[r²SCAN] CrLa₃C₃ (Cmcm): unscreened plasma energy of free electrons = 2.45 eV, least unscreened plasma energy over polarisations = 1.78 eV, lowest plasmon = 11.88 eV, sunlight absorbed by an opaque piece = 57 %, daylight through a 10 nm film = 33 %, width of hyperbolic range = 0.06 eV